Calculated properties

## Au$_{3}$NbTe$_{4}$ (space group P$\bar{4}$3m, #215), temperature: 300, bands: hse06, carriers: electrons, doping: 19
AMSET without the carriers' screening of phonons (r²SCAN's bands fitted to HSE06's, with spin-orbit coupling) results
thermoelectric power from AMSET for 10¹⁹ electrons/cm³ at room temperature: -547 uV/K
peak n-type thermoelectric power factor S²σ at room temperature from AMSET: 49.6 μW/(cm K²)
peak n-type ZT at room temperature with an assumed lattice thermal conductivity: 0.92

## Li2HgSnTe4 (space group I-42m)
AMSET in r²SCAN with spin-orbit coupling results
thermoelectric power from AMSET for 10¹⁹ electrons/cm³ at room temperature: -178 uV/K

## GaAs, temperature: 300, bands: hse06, carriers: electrons, doping: 19
AMSET (r²SCAN's bands fitted to HSE06's, with spin-orbit coupling) results
thermoelectric power from AMSET for 10¹⁹ electrons/cm³ at room temperature: -55 uV/K
peak n-type thermoelectric power factor S²σ at room temperature from AMSET: 13.3 μW/(cm K²)
peak n-type ZT at room temperature with an assumed lattice thermal conductivity: 0.31